First-principles data

[PBEsol on rescaled r2SCAN geometries] HfSi2 (#63), freestanding 2.43 nm (010) film, 16 atomic layers, both faces Si-terminated and cut 2.10 Å above the next Hf layer (remark: this method missed its lab check on elements' work functions): work function = 5.27 eV
[RPBE//r2SCAN+rVV10] initially unpassivated ruthenium (10-10) surface with bromine adsorbed to an areal density of 13.1 atoms/nm², 0.92 nm² cell (remark: a rebuilt layer, which a real surface needn't reach; its electronic state is in doubt; r2SCAN+rVV10 missed its lab check on level shifts; r2SCAN+rVV10's magnetism here may be an artefact): work function = 5.91 eV, ΔΦ relative to the unmodified surface = 1.34 eV